DFT results

N substituting for S (next to 4 Cd) in Cd4ZnS5 in I-4 (6.67% N) was studied in PBEsol+D3 (remark: doubtful), where its total magnetic moment per cell equals 0.061 μ_B and its largest atomic spin magnetic moment equals 0.020 μ_B.
Within HSE06 hybrid DFT, the (100) surface plane of La5PAs4 in Immm (film thickness 6.5 Å) (remark: doubtful: it includes the strain energy of another functional's geometry) is found to have a specific surface energy of 1.32 J m-2.
Within HSE06 hybrid DFT, a neutral Se vacancy (next to 4 Sc) in MgYSc4Se8 in R3m (28-site supercell) is found to have a DOS within ~0.4 eV of EF of 0.449 states/eV per atom.
The (010) surface of RbNa2AuO2 in Pnnm (10.1 Å film) was studied in r2SCAN meta-GGA, where its calculated minimum direct band gap equals 1.885 eV.
Within DFT-LDA, a Ni atom occupying a Cr lattice site in CrCuAl2 in P4/mmm (sublattice concentration 1/8) (remark: doubtful: it includes the strain energy of another functional's geometry) is found to have a substitutional energy of -0.91 eV.
Within HSE06 hybrid DFT, an In atom occupying a Ge lattice site in Ti5GeSb2 in C2/c (sublattice concentration 1/4) is found to have a substitutional energy of 1.78 eV.
Within r2SCAN meta-GGA, Mg2Au2Ag in P4/mbm is found to have a V/N of 18.4 Å^3/atom.
La3CuO6 in P2/m was studied in HSE06 hybrid DFT, where its V/N equals 14.8 Å^3/atom.
A neutral Nb-on-Ta antisite in Ta2Nb5 in C2/m (28-atom cell, Nb-rich) was studied in SevenNet-l3i5 (machine-learned potential), where its E_f equals 0.00 eV.
Co8Ga in I4/mmm was studied in HISS, where its calculated bandgap equals 0.00 eV.
CdI2-type zirconium ditelluride was studied in LDA (VWN), where its DOS within ~0.4 eV of EF equals 0.352 states/eV per atom.
A neutral Hf vacancy (site 2 of 2) in Hf3TaFe4 in P4/mmm (32-site supercell) was studied in DFT (PBEsol), where its DOS within ~0.4 eV of EF equals 0.605 states/eV per atom and its largest atomic spin magnetic moment equals 0.465 μ_B.
Li substituting for Zn in Zr2Cu2Zn in P4/mbm (1 in 6) was studied in r2SCAN meta-GGA, where its DOS within ~0.4 eV of EF equals 0.852 states/eV per atom.
Ti6WO12 in R-3 was studied in DFT (PBEsol), where its single-crystal elastic constant C44 equals 79.18 GPa, its largest atomic spin magnetic moment equals 0.974 μ_B, its VRH Poisson's ratio equals 0.371, its polycrystalline longitudinal elastic wave velocity vl equals 6.782 km s⁻¹, its polycrystalline transverse sound velocity equals 3.069 km s⁻¹ and its Debye temperature (elastic) equals 475.7 K.
Within r2SCAN meta-GGA, a Zr atom occupying a Nb lattice site in RbNbAsO5Cl in P4/nmm (sublattice concentration 1/4) is found to have a calculated electronic gap between occupied and empty levels of 1.597 eV.
Ta2NbIn2S6 in C2 was studied in optB88-vdW, where its DOS within ~0.4 eV of EF equals 0.268 states/eV per atom.
Within DFT (PBEsol), the (001) surface plane of Sc2GeTe4 in P-1 (film thickness 19.2 Å) (remark: doubtful: the gap is so narrow that the bands may be crossed or inverted) is found to have a calculated minimum direct band gap of 0.216 eV.
Within HSE06 hybrid DFT, the (110) surface plane of MoCo2Al in Fm-3m (film thickness 8.2 Å) (remark: doubtful: it includes the strain energy of another functional's geometry) is found to have a specific surface energy of 2.66 J m-2.
Within DFT (PBEsol), Lu6In2O in Fm-3m is found to have a calculated bandgap of 0.00 eV.
Within MS-PBEl, a Pd atom occupying a Ru lattice site (site 1 of 2) in Hf5Ru3 in P4/mmm (sublattice concentration 1/12) (remark: doubtful: it includes the strain energy of another functional's geometry) is found to have a substitutional energy of 0.04 eV.
The (11-20) surface plane of VFeSb in P6_3/mmc (film thickness 8.7 Å) was studied in BEEF-vdW (remark: doubtful), where its work function Φ equals 4.61 eV.
Within PBEsol+DMFT, Mn2Ga in I4/mmm is found to have a maximum dynamically screened moment of a d shell in the paramagnetic state of 0.558 μ_B, an instantaneous d-shell moment (maximum over sites) of 2.091 μ_B and a ratio of the quasiparticle effective mass to the band mass of 1.662.
The (001) surface plane of UPt in Cmcm (film thickness 4.0 Å) was studied in BEEF-vdW, where its DOS within ~0.2 eV of EF equals 2.773 states/eV per atom, its degree of spin polarisation around EF equals 60.44 % and its largest atomic spin magnetic moment equals 2.422 μ_B.
K2Li3I5 in C2/m was studied in HSE06 hybrid DFT, where its calculated maximum gap around the Fermi energy equals 4.921 eV and its calculated electronic gap between occupied and empty levels equals 4.921 eV.